The (101) surface of RuMoV [No. 129] (film 11.5 angstroms in thickness) was studied in MACE-MPA-0 (machine-learned potential), where its surface energy equals 2.90 J/m^2. The (110) surface of AlLa2Mg [No. 123] (film 8.0 angstroms in thickness) was studied in hybrid DFT (HSE06) (remark: doubtful: it includes the strain energy of another functional's geometry), where its surface energy equals 0.89 J/m^2. Within DFT (PBEsol), the (101) surface of ThAsS [No. 129] (film 7.2 angstroms in thickness) is found to have a surface energy of 1.02 J/m^2. The (010) surface of Sn4Zn [No. 68] (film 11.8 angstroms in thickness) was studied in DFT (r2SCAN), where its surface energy equals 0.44 J/m^2. The (001) surface of VNaF4 [No. 14] (film 7.3 angstroms in thickness) was studied in PET-OMat-S (machine-learned potential), where its surface energy equals 0.50 J/m^2. Within SevenNet-0 (machine-learned potential), the (001) surface of CuAg3 [No. 129] (film 15.3 angstroms in thickness) is found to have a surface energy of 0.85 J/m^2. The (11-20) surface of YTaN2 [P63/mmc] (6.3 Å film) was studied in r2SCAN+SOC (remark: doubtful: it includes the strain energy of another functional's geometry), where its surface energy equals 2.29 J/m^2. The (100) surface of Zn4Ni2Y [No. 139] (film 9.5 angstroms in thickness) was studied in hybrid DFT (HSE06) (remark: doubtful: it includes the strain energy of another functional's geometry), where its surface energy equals 1.20 J/m^2. Within optB88-vdW, the (010) surface of NiNbTi [No. 46] (film 12.1 angstroms in thickness) (remark: doubtful: it includes the strain energy of another functional's geometry) is found to have a surface energy of 2.51 J/m^2. The (001) surface of Pt4YGe [No. 51] (film 13.7 angstroms in thickness) was studied in PET-OMAD-S (machine-learned potential), where its surface energy equals 0.86 J/m^2. The (110) surface of PtPdCu2 [Fm-3m] (10.5 Å film) was studied in DFT (PBEsol), where its surface energy equals 1.83 J/m^2. The (100) surface of AlIn8 [No. 139] (film 5.1 angstroms in thickness) was studied in DFT (PBEsol), where its surface energy equals 0.55 J/m^2.